Simulation summary

formula  case  functional  remark  result
Bi-substituted SiGe (F-43m, Si-site dopant fraction 6.25%, dopant concentration 1.5×10²¹ cm⁻³)  ordered alloy, periodic array of neutral dopants, at the undoped r2SCAN lattice, no spin-orbit coupling  LAK on r²SCAN geometries  not checked against measurements; the sampled k-points may miss some valleys  Fermi energy measured from the bottom of the conduction band in the dopant-free host with as many added electrons and a uniform neutralizing background 0.348 eV
amorphous phase of In-Ga-Zn-O with 1:4:1 cation stoichiometry  O atom (bonded to 2 In and 1 Zn; to 2 In, 1 Ga and 1 Zn without the defect; 3.10 Å from the defect) at interstitial H (charge -1; as a hydroxyl; nearest metals Ga at 2.4 Å, Ga at 2.4 Å, Ga at 2.5 Å, In at 2.7 Å and In at 2.9 Å)  DFT-r2SCAN  not checked against measurements; a learned potential made the glass; metals trap two of the electrons, and in HSE06 such forms are almost never as stable as charge +1; includes a lasting rearrangement of the glass; without the cell's charged background, about 0.2 eV higher per unit of positive charge; with the core hole its sign may differ  initial-state O 1s binding energy relative to the average for oxygen in the defect-free film -0.65 eV; O 1s BE shift (initial state only, same atom, defective minus pristine) -0.88 eV